First-principles data

## SnNb6As (space group #210)
isotropic Eliashberg theory in r2SCAN results
superconducting critical temperature T_c (isotropic Migdal–Eliashberg, r2SCAN): 11.2 K

## MoScBC (space group #63)
isotropic Eliashberg theory in r2SCAN results
superconducting critical temperature T_c (isotropic Migdal–Eliashberg, r2SCAN): 0.0 K